Computed values

DD-RSH-CAM run on scandium aluminum nitride (ScAl7N8) in Cm, #8, Y_Sc, chemically ordered alloy finished: distance from the Y atom to its nearest neighbour, N (charge +2) = 2.10 Å, displacement of the Y atom from the lattice site (charge +2) = 0.15 Å, distance from the Y atom to its nearest neighbour, N (charge +1) = 2.13 Å, displacement of the Y atom from the lattice site (charge +1) = 0.14 Å
PBEsol ΔSCF on r²SCAN+rVV10 geometries run on fluorinated (-111) facet of m-HfO2 (θ_F = 18.3 nm⁻²), Cl atom (bonded to Hf; one of 3 alike) of intact adsorbed HfCl4, surface concentration Γ = 0.76 nm⁻² (remark: not checked against measurements; the surface is metastable, as it has a lower form; partly dissociated, with a bond stretched by over 18%; a bond of the surface opens) finished: core-level Cl 2p3/2 binding-energy shift (relative to Cl bonded to Hf in gaseous HfCl4) = -1.33 eV
r²SCAN+rVV10 run on a free-standing (110) film of 4 cation layers cut from rutile (P42/mnm) GeO2, 2×1 cell, with 2 × (O replaced by 2 F) on each face per 36 Å² cell (remark: not checked against measurements) finished: mean bond length of F bound to 1 cation (at the surface) = 1.72 Å, mean Bader charge of F bound to 1 cation (at the surface) = -0.69 e, mean bond length of F bound to 2 cations (at the surface) = 1.92 Å, mean Bader charge of F bound to 2 cations (at the surface) = -0.70 e, mean bond length of O bound to 3 cations (at the surface) = 1.89 Å, mean Bader charge of O bound to 3 cations (at the surface) = -1.28 e
r²SCAN run on TiSi2 (Strukturbericht C54), (113) twin boundary, Cl on Ti site, substituting for Ti on the boundary plane, one solute atom per 0.72 nm², with a the shortest axis and c the longest (remark: not checked against measurements; the solute relaxes over 1 Å off that site) finished: segregation energy from a substitutional site in bulk TiSi2 (negative if bound) = -3.09 eV
HSE06 on r²SCAN+rVV10 geometries run on (Ta, N)-codoped Hf0.5Zr0.5O2 in the antipolar Pbca structure (3.12% cation and 1.56% anion substitution, respectively), zero stress, one Zr16Hf15TaO63N special quasirandom structure (SQS) (remark: not checked against measurements) finished: energy relative to the polar Pca21 phase = -8.8 meV per formula unit
DD-r²SCAN run on MgO in Fm-3m, B on Mg's site next to interstitial H, in its lowest form at each charge (remark: not checked against measurements) finished: lowest principal value of the elastic dipole (positive if it expands the crystal) (charge 0) = 1.3 eV, middle principal value of the elastic dipole (positive if it expands the crystal) (charge 0) = 1.3 eV, highest principal value of the elastic dipole (positive if it expands the crystal) (charge 0) = 12.1 eV
DD-PBE0 on HSE06 geometries run on zinc-blende SiGe in F-43m, vacancy of Ge next to a vacancy of Si, an ordered alloy, charge -3, spin 1/2, about C1 symmetry, nucleus: Ge with 3 Si at 2.43 to 2.45 Å, 3.3 Å from the atom with the most spin (remark: sensitive to the k-mesh) finished: net spin on the atom (in its Voronoi cell) = 0.023 electrons
DLPNO-CCSD(T)/CBS//B3LYP-D4 plus ωB97M-V/SMD solvation run on reaction between H3PO4 and SiCl(OSiH3)3 in aqueous solution giving SiCl(OSiH3)2(OP(O)(OH)2) and SiH3(OH), 1 mol dm⁻³ in pure water, undissociated forms, no explicit solvent (remark: checked against only a few measurements) finished: Gibbs energy of reaction at 25 °C = 22.6 kJ/mol